At the rev-vdW-DF2 level, PbSn2Se2Te (space group P3m1) shows an E_form of -0.5 eV atom⁻¹.
At the PET-OMat-S (machine-learned potential) level, LaCuGe2 (space group R-3m) shows an E_form of -0.5 eV atom⁻¹.
According to r2SCAN+D3(BJ), Ga3Pd2 (space group P-3m1) has an E_form of -0.5 eV atom⁻¹.
According to GAM, Pb7S5Se2 (space group R3m) (remark: doubtful: it includes the strain energy of another functional's geometry) has an E_form of -0.3 eV atom⁻¹.
According to WC, ordered Ga2Si0.5Ge1.5O7 (space group R-3m) (remark: doubtful: it includes the strain energy of another functional's geometry) has an E_form of -1.8 eV atom⁻¹.
According to mBEEF, ZrIrCoAl (space group F-43m) has an E_form of -0.9 eV atom⁻¹.
At the MACE-MPA-0 (machine-learned potential) level, ordered Mg0.25Cd0.75S0.75Te0.25 (space group Pmn21) shows an E_form of -0.8 eV atom⁻¹.
According to optPBE-vdW, Al2InNiAu2Ti3 (space group Amm2) has an E_form of -0.4 eV atom⁻¹.
At the PBEsol level, RhMn3As (space group P-4m2) shows an E_form of 0.4 eV atom⁻¹.
At the LDA level, Mn4Zn3GaSi4 (space group Amm2) (remark: doubtful: it includes the strain energy of another functional's geometry) shows an E_form of -0.1 eV atom⁻¹.
At the PET-OMat-S (machine-learned potential) level, Pt2CoTi3Ge3 (space group R32) shows an E_form of -0.7 eV atom⁻¹.
At the MACE-MPA-0 (machine-learned potential) level, MgAl2TiO6 (space group R3) shows an E_form of -3.1 eV atom⁻¹.
According to PBEsol, GaAl5 (space group Cmmm) has an E_form of 0.0 eV atom⁻¹.
At the r2SCAN+SOC level, Hg4S3Te (space group R3m) shows an E_form of -0.2 eV atom⁻¹.
At the MACE-MPA-0 (machine-learned potential) level, ordered PbGe0.5Si0.5Te4 (space group C2/m) shows an E_form of 0.0 eV atom⁻¹.
At the SOGGA level, SrCuGe3 (space group I4mm) shows an E_form of -0.4 eV atom⁻¹.